Calculated properties

When aniline adsorbed on AlN(10-10), with one F on each top Al and one H on each top N (coverage 1.08 per nm², intact) is calculated with r2SCAN+rVV10, the E_def,surf is 0.11 eV, the E(adsorbate in adsorbed geometry) − E(relaxed free adsorbate) is 0.02 eV, the interaction energy between the distorted adsorbate and distorted surface is -1.00 eV and the change in nonlocal dispersion energy on adsorption is -0.37 eV.
We ran r2SCAN+rVV10 on a 4-atom In nanocluster on a single-layer 1T-SnS2 nanosheet (lowest flat-lying form) and found that its minimum In–In distance within the cluster is 3.74 Å, its shortest bond length to surface S is 2.81 Å, its net Bader charge of the cluster is 2.47 e, its Σm_Hirshfeld over the cluster atoms (spin only) is 0.0 Bohr magnetons and its adhesion energy relative to the free cluster frozen in its supported geometry (positive = bound) is 5.90 eV.
We ran HSE06 on H_i near the a-HfO2/a-In2O3 interface (0.6 Å into the amorphous In2O3 from interface 1, bonded to 1 O at charge +1, bonded to 2 Hf + 1 In at charge -1) (remark: one site in one model; one charge is only metastable; its depth differs with its charge; this method missed its lab check) and found that its trap energy ET − EV for the +1/0 transition, with respect to the a-In2O3 valence band is 5.48 eV, its (+1/0) charge transition level below the CBM of amorphous In2O3 is -3.44 eV, its trap energy ET − EV for the +1/0 transition, with respect to the a-HfO2 valence band is 5.77 eV, its (+1/0) charge transition level below the CBM of amorphous HfO2 is -0.21 eV, its trap energy ET − EV for the +1/-1 transition, with respect to the a-In2O3 valence band is 3.27 eV and its (+1/-1) charge transition level below the CBM of amorphous In2O3 is -1.23 eV.
When the point defect Pd_Ga in GaAs (gallium(III) arsenide) (net spin 2 μB at charge +1 and 3 μB at charge 0) is calculated with DD-r2SCAN (remark: the spin is unsure; such values missed their lab check), the relaxation energy in charge state +1, from the equilibrium geometry of charge state 0 is 0.06 eV, the Huang–Rhys factor S for relaxation in charge state +1 from the geometry of charge state 0 is 3.8, the effective phonon energy at charge +1, +1/0 configuration coordinate is 13 meV, the relaxation energy in charge state 0, from the equilibrium geometry of charge state +1 is 0.07 eV, the Huang–Rhys factor S for relaxation in charge state 0 from the geometry of charge state +1 is 4.1 and the effective phonon energy at charge 0, +1/0 configuration coordinate is 14 meV.
When the point defect B_In in InN (indium(III) nitride) (charge +1, 1 unpaired electron, B relaxed off the site, no free-carrier scattering, 1e20 defects/cm³) is calculated with PBEsol (partly with r2SCAN force constants) + T-matrix and Boltzmann transport (remark: the same calculation in r2SCAN missed its lab check on dopants that give free carriers; the defect's scattering is probably a little low; leaves out scattering by the defect's spin or reorientation; from a small supercell, whose images affect the defect strongly; the host's gap nearly or wholly closes in this functional; sensitive to a small gap between the defect's levels), the average phonon-defect scattering rate at 0.5 THz due to force-constant changes only is 0.049 ns⁻¹, the average phonon-defect scattering rate at 1 THz due to force-constant changes only is 0.82 ns⁻¹, the average phonon-defect scattering rate at 1.5 THz due to force-constant changes only is 5.1 ns⁻¹, the average phonon-defect scattering rate at 2 THz due to force-constant changes only is 23 ns⁻¹, the average phonon-defect scattering rate at 3 THz due to force-constant changes only is 66 ns⁻¹ and the average phonon-defect scattering rate at 4 THz due to force-constant changes only is 75 ns⁻¹.
We ran r2SCAN on polar orthorhombic (Pca21) ZrO2 with La on 6.25% of the cation sites and compensating vacancies on 1.56% of the O sites ((001) film at -3% biaxial strain, one quasi-random Zr30La2O63 cell, uniform polarization reversal with the polar and spacer layers swapping roles) (remark: the same calculation in r2SCAN+rVV10 missed its lab check; real films switch at far lower fields) and found that its intrinsic coercive field from the maximum slope of the switching path, forward is 9.8 MV/cm and its homogeneous-switching coercive field from the path's steepest slope, backward is 3.5 MV/cm.
When the reaction Si-N + HCl → Si-Cl + H-N of one molecule with one Si-N bond in silicon-rich hydrogenated amorphous silicon nitride (SiN:H) with 13% H (modelled as Si52N56H16) (at one 1.76 Å bond picked for a low product, with the attacked Si bonded to 1 H, 2 N and 1 Si, and the leaving N to 3 Si at angles of 119° and 125° to the bond, at the transition state) is calculated with r2SCAN+rVV10 (remark: the glass is a bond-switching model; the highest of 2 saddles; leaves out any barrier to the bond's final parting; a higher saddle may lie on the way), the partial charge of the attacked silicon from Bader analysis is 2.42 e, the Bader charge on the leaving N atom is -2.02 e, the atoms-in-molecules (AIM) net charge of the molecule's chlorine is -0.75 e and the Bader charge of the transferred hydrogen is 0.47 e.
When Hf0.25Zr0.75O2 in the tetragonal P42/nmc structure with Ga replacing 6.25% of the cations, charge-balanced by vacancies on 1.56% of the O sites (stress-free, one quasi-random Zr23Hf7Ga2O63 cell) is calculated with r2SCAN+rVV10, the mean Born effective charge on Ga atoms is 3.31 e, the mean Born effective charge on Zr atoms is 5.37 e, the mean Born effective charge on Hf atoms is 5.28 e and the mean Born effective charge on O atoms is -2.65 e.
When the reaction Hf* + 4 F* + 4 Hhfac(g) → Hf vacancy + Hf(hfac)4(g) + 4 HF(g) at a top Hf atom (originally bonded to 6 F; already out on the surface, 6.3 Å from its lattice site) on fluorinated m-HfO2(-111) with 18.3 F/nm² (in a rebuilt form of the surface, 1.31 nm² cell) is calculated with RPBE//r2SCAN+rVV10 (remark: r2SCAN+rVV10 missed its lab check on which materials etch; the surface has many rebuilt forms, and lower ones may exist; the surface is metastable, as it has a lower form), the overall reaction energy per atom removed is 2.21 eV.
We ran HSE06 on B on N's site in h-BN [P63/mmc] (net spin 0 μB at charge 0 and 1 μB at charge -1) and found that its acceptor ionization energy (0/1−) is 3.37 eV and its charge-state transition level (0/1−) under the CBM is 2.18 eV.
We ran RPBE//rev-vdW-DF2 on the N2H4* + F* → NH2NH* + HF* step on the (100) surface of HfN with mixed Hf/N termination (remark: freeing the products takes more than this barrier; a lower minimum lies just before the saddle; probably too high; no saddle, and the path may rise further; a reactant or product has no intact minimum) and found that its energy barrier of the proposed pathway from the isolated adsorbed reactants is 1.43 eV.
When Si2H6 on the bare (0001) facet of hexagonal La2O3 (coverage 0.83 per nm², reacted: split into SiH3 (on O) and SiH3 (on La), 1 Si-Si bond opened) is calculated with HSE06-D3//r2SCAN+rVV10 (remark: not checked against measurements; other products may be lower), the E_ads for reactive adsorption from the gas phase (negative if exothermic) is -1.35 eV.
When the point defect As_O in sapphire (aluminium oxide) (net spin 0 μB at charge +3 and 1 μB at charge +2, in a metastable form at charge +2) is calculated with r2SCAN (remark: it has rearranged away from the named sites; one charge is never the lowest (negative U); such barriers missed their lab check, and real ones can be far lower), the Marcus electron-capture barrier, q = +3 is 0.42 eV, the classical hole capture barrier at charge +2 from the configuration coordinate diagram is 0.47 eV and the Marcus-theory energy barrier to hole capture, initial charge +2 is 0.40 eV.
We ran rev-vdW-DF2 on the reaction CH3CH2I* → C2H5* + I* on Ru(0001) precovered with 1.3 PhEt per nm² (1.59 nm² cell, PhEt: ethylbenzene) (remark: this method missed its lab check on clean surfaces' barriers) and found that its activation energy from the adsorbed reactant is 0.38 eV and its reverse activation barrier from the separately adsorbed products is 1.85 eV.
We ran rev-vdW-DF2//r2SCAN+rVV10 on the reaction O-H* + Ta(NMe2)5 → O-Ta(NMe2)4* + HNMe2 (first ligand exchange) on monoclinic ZrO2(001) ALD starting surface with 7.5 bridging hydroxyls (OH) per nm² (1.07 nm² cell) (remark: not checked against measurements) and found that its adsorption energy before reaction (negative if bound) is -0.91 eV, its overall reaction energy, from separated reactants to separated products is -0.54 eV, its best-site reaction energy including product desorption, from separated reactants to separated products (best of the sites found) is -1.24 eV, its reaction energy from separated reactants to adsorbed products, before desorption is -1.39 eV and its E_des of the gaseous product is 0.85 eV.
When P-doped Si3Ge (P-4m2, 1.04% of Si sites substituted, 3.8×10²⁰ cm⁻³) (ordered alloy, periodic array of neutral dopants, site beside 4 Si, at the undoped r2SCAN lattice, site symmetry -42m, no spin-orbit coupling) is calculated with TASK on r2SCAN geometries (remark: the same calculation in HSE06 missed its lab check; another form is close in energy, and other methods may prefer it), the c-axis optical effective mass of the undoped host at the same electron density in the rigid-band approximation is 0.345 m₀ and the rigid-band optical mass m*_opt perpendicular to c of the undoped crystal at matched electron density is 0.496 m₀.
We ran optB88-vdW on rev-vdW-DF2 geometries on an ordered monolayer of the alcohol C10H5F17O (R-OH → RO* + ½ H2, R = 1H,1H,2H,2H-perfluorodecyl) on clean W(110) (2.83 molecules per nm², 1 per cell) (remark: not checked against measurements; noisy by about 0.05 eV) and found that its bare-surface work function Φ0 is 5.08 eV.
We ran r2SCAN on Ru at the Mo(110)/N-terminated wurtzite AlN(000-1) coincidence interface (one solute atom per 0.84 nm², matched at 6:5 surface cells, rotated by 19.5°, AlN strained by 1.4% and -0.6%) (remark: not checked against measurements; an idealized interface, with no sites tried inside the AlN) and found that its segregation energy at the preferred site with respect to the substitutional position in bulk Mo (negative = exothermic) is -0.62 eV.
When thermal atomic layer deposition of Mo on Mo(110) from Mo(C6H6)(CO)3 and H2O, with Mo(C6H6)(CO)3 dosed first (doses: 10 Pa for 2 s then 100 Pa for 10 s, with 5 s purges) is calculated with a mean-field microkinetic model on optB88-vdW//rev-vdW-DF2 (worse than guessing on published processes) (remark: this model missed its lab check; the model has no sink for the precursor's carbon, so any that stays limits growth; saturation is unsure, as dense layers rebuild the surface; self-limited growth, with solid MoC favoured; the precursor alone deposits more if its residues can form a compound), the net areal density of Mo atoms added per cycle at 300 °C is 0.32 atoms/nm².
We ran r2SCAN on borosilicate glass (4 B : 15 Si) with a single Rh interstitial (mean over cells' lowest sites) (remark: not checked against measurements; the glass is a bond-switching model) and found that its charge-state transition level (2+/1+) referenced to the VBM is 0.52 eV, its charge-state transition level (1+/0) referenced to the VBM is 3.23 eV and its acceptor ionization energy (0/1−) is 4.22 eV.
We ran r2SCAN on the recoil ejection of HfCl from the surface of amorphous HfO2 (6.7 OH per nm²) after substitution of Cl for OH at 3.3 per nm² (kick along the outward normal to the group HfCl as a whole with ligands that it shared with its neighbours, which has 5 Hf-O, 1 Hf-Cl and 1 Cl-Hf bonds to the surface and whose Hf lies 3.39 Å below the highest atom, 1.19 nm² cell at 0 K) (remark: a learned potential made the glass) and found that its ⟨d(Hf-O)⟩ to the surface before the kick is 2.10 Å, its Hf–Cl distance (bond to the surface, before recoil) is 2.92 Å, its Cl–Hf distance (bond to the surface, before recoil) is 2.70 Å, its Hf-Cl bond distance internal to the group, pre-kick is 2.64 Å, its sum of Bader charges over the group's atoms prior to recoil is 1.87 e and its pre-kick Bader charge of the kicked Hf is 2.58 e.
When an O atom (bonded to 2 In and 1 Ga; 3.26 Å from the defect) at an O vacancy holding one H (charge -1; as H on metal; the missing O was bonded to 2 In and 2 Ga; nearest metals In at 1.9 Å, Ga at 1.9 Å, Ga at 2.1 Å, In at 2.6 Å and Ga at 3.5 Å) in amorphous In-Ga oxide (In:Ga = 2:1) is calculated with LAK on r2SCAN geometries (remark: such values missed their lab check; a learned potential made the glass; metals trap two of the electrons, and in HSE06 such forms are almost never as stable as charge +1), the nuclear quadrupole coupling constant C_Q of ¹⁷O is 5.17 MHz.
When the (F_O + Ti_Mg) complex in MgO (magnesia) (charge 0, spin 3/2, about Cs symmetry, nucleus: Ti with 5 O at 2.22 to 2.23 Å and 1 F at 2.28 Å, part of the defect and with the most spin) is calculated with r2SCAN on HSE06 geometries (remark: transition-metal guests' couplings missed their lab check; the orbital term is left out, and may be large; in a test radical the isotropic part was over 25% off the all-electron value), the ⁴⁷Ti anisotropic hyperfine coupling b (A∥ = a + 2b) is -0.99 MHz.
We ran harmonic transition-state theory on RPBE//rev-vdW-DF2 on the reaction Co(CO)4* → Co(CO)3* + CO* on Al/Co-terminated CoAl(110) precovered with 3.3 C2H5 per nm² (0.91 nm² cell) (remark: the barrier may be too high, as the path starts above the reactants' lowest state; may be too fast, as any rise to the separated fragments isn't counted) and found that its log10 of the unblocked reaction probability per gas-surface encounter at 300 °C (no blocking by the layer) is 0.0.
When the dissociation of adsorbed SiClI2 to adsorbed SiClI and I on Sc/Si-terminated ScSi(010) (unit cell with c < a < b) is calculated with optB88-vdW//rev-vdW-DF2 (remark: not checked against measurements), the reaction energy for separately adsorbed reactants and products is -0.99 eV.
When vacancy-mediated iron diffusion in cubic AlIr [Pm-3m, no. 221] (on Ir's site, paired with a vacancy of Ir) is calculated with r2SCAN (remark: not checked against measurements; the ideal crystal is unstable in this method; an upper bound; activation energies built on it missed their lab check), the Em (3D) is 4.88 eV and the highest transition-state energy among the impurity hops, referenced to the ground-state impurity–vacancy complex is 2.98 eV.
We ran r2SCAN on HSE06 geometries on K on Ga's site in β-Ga2O3 [C2/m] (charge +2, spin 2, on the Ga site with 4 O at a mean 1.84 Å, about C1 symmetry, nucleus: Ga with 6 O at 1.87 to 2.10 Å, 5.03 Å from the atom with the most spin) (remark: a lower, rearranged state exists; the ground state is unsure) and found that its ⁶⁹Ga quadrupolar coupling constant CQ is -24.8 MHz and its integrated spin magnetization in the atom's Voronoi volume is -0.010 electrons.
When the band of the Hf-N stretch of N bonded to two C and Hf (mixed with the rock of CH3 bonded to N; symmetric N-C stretch of CH3 bonded to N; 2 modes per cell) at the reacting site after the step Si-H* + HfCp(NMe2)3 → Si-Hf(C5H5)(NMe2)2* + HNMe2 on 2×1-reconstructed (100) face of silicon with one hydrogen atom chemisorbed on every dimer atom (1.2 nm² cell) is calculated with rev-vdW-DF2 (remark: not checked against measurements; the product may have lower forms), the absolute IR intensity A per cell (E-field perpendicular to the surface) is 0.6 km/mol.
We ran DD-PBE0 on r2SCAN geometries on interstitial Ru in amorphous GeSe (charge +3, Fermi level at mid-gap, mean over cells' lowest sites) (remark: not checked against measurements; a learned potential made the glass; charge or spin leaves the guest in some cells; an electronic state is unsure) and found that its formation energy with μ_Ru set to the energy of an isolated Ru atom is -5.55 eV.
We ran LAK ΔSCF on r2SCAN geometries on a Ga atom (neighbours O at 1.82, 1.86 and 1.87 Å; H at 1.55 Å; nearest metal Ga at 3.03 Å; 1.55 Å from the defect) at an O vacancy holding two H (charge 0; as two H on metals; the missing O was bonded to 2 In and 2 Ga; nearest metals Ga at 1.8 Å, In at 2.3 Å, Ga at 2.5 Å, In at 2.6 Å and Ga at 3.5 Å) in amorphous In-Ga oxide (In:Ga = 3:1) (remark: not checked against measurements; a learned potential made the glass) and found that its Ga 2p core-level binding energy shift relative to the Ga average in the defect-free film is -0.13 eV.
We ran r2SCAN-D4//ωB97X-D3(BJ) on the gas-phase oxidative addition Ir(Me-amd)(CO)2 + N2H4 → Ir(Me-amd)(NH2)2(CO)2 (Me-amd: N,N'-dimethylacetamidinate) (remark: the same calculation in ωB97M-V missed its lab check on activation energies; spin-contaminated) and found that its enthalpy of the singlet transition state relative to the separated reactants at 298 K is 152.4 kJ/mol.
We ran r2SCAN on the point defect Sb_Ba in rhombohedral barium titanium oxide and found that its Bader charge of the Sb atom in charge state +3 is 2.76 e and its Bader charge of the Sb atom in charge state +1 is 1.96 e.